Within harmonic transition-state theory on RPBE//rev-vdW-DF2, the reaction Ru(CH3)Cp(CO)2* → Ru(CH3)Cp(CO)* + CO* on Ru(0001) precovered with 1.9 (Cp) per nm² (in-plane cell area 1.59 nm²) (remark: may be too fast, as any rise to the separated fragments isn't counted; the reactant is unbound in this method, so this means little) is found to have a log10 of the forward rate constant in s⁻¹ (200 °C) of 13.0, a log10 of the forward rate constant in s⁻¹ (300 °C) of 13.1 and a log10 of the forward rate constant in s⁻¹ (400 °C) of 13.1.